DFT results

When InPt2Sc in P6_3/mmc, hexagonal is calculated with DFT (r2SCAN), the shear modulus is 37 GPa and the Young's modulus is 103 GPa.
When Fe2Sr2O5 in C2/c, monoclinic is calculated with r2SCAN+rVV10, the density is 5.24 g/cm³, the energy above competing phases is 27 meV/atom and the cohesive energy is 5.53 eV/atom.
When CrO2H in P2_12_12_1, orthorhombic is calculated with r2SCAN+U+rVV10, the largest atomic moment is 2.42 μB, the magnetisation is 0.00 T and the lead of parallel spins over the best other order is -4.5 meV per magnetic atom.
We ran r2SCAN+U on Fe2Ni3GeO8 in R3m, rhombohedral and found that its largest atomic moment is 3.94 μB, its magnetisation is 0.49 T and its lead of parallel spins over the best other order is -128 meV per magnetic atom.
We ran r2SCAN+rVV10 on Zr2MgI6 in P-3m1, trigonal and found that its density is 5.63 g/cm³, its energy above competing phases is 44 meV/atom and its cohesive energy is 3.56 eV/atom.
When MnCa3O4 in C2/m, monoclinic is calculated with r2SCAN+U, the volume is 13.1 Å³/atom.
We ran hybrid DFT (HSE06) on SmNdO3 in Ibca, orthorhombic (remark: 4f levels left out) and found that its theoretical least direct gap is 5.17 eV.
When BeIrHf in P-62m, hexagonal is calculated with DFT (PBEsol), the net moment is 0.00 μB/atom.